AgAuBr3Cl in Cc by HSE06 hybrid DFT → calculated least direct gap 1.66 eV
LuBS3 in Pna21 by HSE06 hybrid DFT → calculated least direct gap 3.31 eV
Ba2FeSbO6 in P-3m1 by r2SCAN meta-GGA → largest atomic moment 3.93 μB, magnetisation 0.00 T, lead of parallel spins over the best other order -38 meV per magnetic atom
Rb3CrS4 in P-42_1c by r2SCAN meta-GGA → magnetic moment 0.00 μB/atom